crystal & case & method & remark & log10 of the high-pressure-limit rate constant (cm³ molecule⁻¹ s⁻¹) at 100 °C & log10 of the high-pressure-limit rate constant (cm³ molecule⁻¹ s⁻¹) at 200 °C & log10 of the high-pressure-limit rate constant (cm³ molecule⁻¹ s⁻¹) at 300 °C & log10 of the high-pressure-limit rate constant (cm³ molecule⁻¹ s⁻¹) at 400 °C \\
\hline
gas-phase abstraction Mo((CH3)3CN)2Cl2 + CH3 → Mo((CH3)3CN)2Cl + CH3Cl & - & transition-state theory with Eckart tunneling on PW6B95-D3(BJ)//ωB97X-D3(BJ) & not checked against measurements & -23.1 & -21.0 & -19.6 & -18.5 \\
gas-phase protolysis Ru(EtCp)(dmpd) + HI → Ru(dmpd)I + EtCpH & EtCpH: 1-ethylcyclopentadiene, dmpd: 2,4-dimethylpentadienyl & transition-state theory with Eckart tunneling on PBE0-D3(BJ)//ωB97X-D3(BJ) & the same calculation in ωB97M-V missed its lab check on rates; a structure keeps a stray imaginary mode; a lower saddle may exist & -33.2 & -29.0 & -26.3 & -24.3 \\
reaction of gaseous SiH(N(CH$_{3}$)$_{2}$)3 with BH$_{3}$ to give SiH$_{2}$(N(CH$_{3}$)$_{2}$)2 and BH$_{2}$N(CH$_{3}$)$_{2}$ & - & transition-state theory with Eckart tunneling on PW6B95-D3(BJ)//ωB97X-D3(BJ) & not checked against measurements; overstated, as the saddle lies below the reactants & -9.2 & -9.4 & -9.9 & -10.5 \\
reaction of SiHI$_{2}$NH$_{2}$ with NH$_{3}$ to form SiI$_{2}$(NH$_{2}$)$_{2}$ and H$_{2}$ in the gas phase & - & transition-state theory with Eckart tunneling on ωB97M-V//ωB97X-D3(BJ) & this method missed its lab check on rates & -31.4 & -28.0 & -25.6 & -23.9 \\
gas-phase reaction Hf(MeCp)2(CH3)2 + cyclo[NHSiH2NHSiH2] → Hf(NHSiH2NHSiH2(cyclo[C(CH3)CHCHCHCH]))(MeCp)(CH3)2 & second reactant: a molecular model of a silazane ring of two Si; surface modeled: silicon nitride & transition-state theory with Eckart tunneling on ωB97M-V//ωB97X-D3(BJ) & not checked against measurements; a structure keeps a stray imaginary mode; a lower saddle may exist & -34.7 & -30.8 & -28.3 & -26.5 \\
vapor-phase conversion of InCl$_{3}$ and SiF$_{4}$ into InCl$_{2}$F and SiClF$_{3}$ by exchange of ligands & - & transition-state theory with Eckart tunneling on PBE0-D3(BJ)//ωB97X-D3(BJ) & not checked against measurements; part of the path wasn't followed, so the barrier may be higher & -23.6 & -21.2 & -19.9 & -19.0 \\
vapor-phase conversion of SiH$_{3}$OCH$_{3}$ and BH$_{3}$ into SiH$_{4}$ and BH$_{2}$OCH$_{3}$ by exchange of ligands & - & transition-state theory with Eckart tunneling on PW6B95-D3(BJ)//ωB97X-D3(BJ) & not checked against measurements; overstated, as the saddle lies below the reactants & -11.9 & -12.3 & -12.5 & -12.7 \\
abstraction IrH(PF$_{3}$)$_{4}$(g) + Cl(g) → Ir(PF$_{3}$)$_{4}$(g) + HCl(g) & - & transition-state theory with Eckart tunneling on PBE0-D3(BJ)//ωB97X-D3(BJ) & not checked against measurements; in ωB97M-V at 300 °C it's limited by collisions, so only an upper bound; overstated, as the saddle lies below the reactants; strong spin-orbit coupling is left out & -9.4 & -9.4 & -9.3 & -9.3 \\
gas-phase protolysis Rh(EtCp)(cod) + HCOOH → Rh(HCOO)(cod) + EtCpH & EtCpH: 1-ethylcyclopentadiene, cod: 1,5-cyclooctadiene & transition-state theory with Eckart tunneling on r2SCAN-D4//ωB97X-D3(BJ) & the same calculation in ωB97M-V missed its lab check on rates; part of the path wasn't followed, so the barrier may be higher & -25.2 & -23.1 & -21.6 & -20.6 \\
the gas-phase protolysis ReF6 + CH3CH(CH3)OH → Re(CH3CH(CH3)O)F5 + HF & - & transition-state theory with Eckart tunneling on ωB97M-V//ωB97X-D3(BJ) & this method missed its lab check on rates; strong spin-orbit coupling is left out & -19.9 & -19.0 & -18.4 & -18.0 \\
reaction of W(CH$_{3}$O)$_{2}$F$_{4}$ with CH$_{3}$OH to form W(CH$_{3}$O)$_{3}$F$_{3}$ and HF in the gas phase & - & transition-state theory with Eckart tunneling on r2SCAN-D4//ωB97X-D3(BJ) & the same calculation in ωB97M-V missed its lab check on rates & -21.1 & -19.8 & -19.0 & -18.3 \\
gas-phase ligand exchange Rh(EtCp)(CO)2 + AlCl3 → RhCl(CO)2 + Al(EtCp)Cl2 & - & transition-state theory with Eckart tunneling on ωB97M-V//ωB97X-D3(BJ) & not checked against measurements; in ωB97M-V at 300 °C it's limited by the products' separation, so only an upper bound & -29.0 & -24.7 & -21.8 & -19.8 \\
exchange reaction IrCl3(g) + SiH2Cl2(g) → IrHCl2(g) + SiHCl3(g) & - & transition-state theory with Eckart tunneling on r2SCAN-D4//ωB97X-D3(BJ) & not checked against measurements; overstated, as the saddle lies below the reactants; strong spin-orbit coupling is left out & -9.6 & -9.5 & -9.5 & -9.5 \\
vapor-phase conversion of Sn(CH$_{3}$)$_{4}$ and BH$_{3}$ into SnH(CH$_{3}$)$_{3}$ and BH$_{2}$CH$_{3}$ by exchange of ligands & - & transition-state theory with Eckart tunneling on PW6B95-D3(BJ)//ωB97X-D3(BJ) & not checked against measurements & -14.8 & -14.3 & -14.0 & -13.7 \\
gas-phase protolysis YCp3 + N2H4 → Y(NH2NH)Cp2 + CpH & - & transition-state theory with Eckart tunneling on PBE0-D3(BJ)//ωB97X-D3(BJ) & the same calculation in ωB97M-V missed its lab check on rates & -20.2 & -18.8 & -17.9 & -17.3 \\
the gas-phase protolysis WF6 + CH3SH → W(CH3S)F5 + HF & - & transition-state theory with Eckart tunneling on PBE0-D3(BJ)//ωB97X-D3(BJ) & the same calculation in ωB97M-V missed its lab check on rates & -26.3 & -23.8 & -22.1 & -20.8 \\